Computed values

DFT-r2SCAN predicts that NdOSe2Te [P4/nmm, No. 129] has a V/N of 23.4 Å³/atom.
DFT (LDA) gives MgMn3Se2Te2 [P3m1] (at 8 GPa) (remark: doubtful) a V/N of 19.3 Å³/atom.